{"compound": "ZnCN3H6I3", "space_group": "P1, no. 1", "method": "r2SCAN+rVV10", "conduction-band effective mass [m_e]": 0.37}
{"compound": "Ti2NiPtSn2", "space_group": "Pm, no. 6", "method": "DFT-r2SCAN", "conduction-band effective mass [m_e]": 1.20}